| compound | space group | method | remark | BaCa3Zn2–BaCa3Ag2 mixing energy (P4mm endmembers as reference) [meV per atom] |
|---|---|---|---|---|
| Ba2Ca6Zn3Ag | I4mm | MS-B86bl | doubtful: it includes the strain energy of another functional's geometry | -1.493 |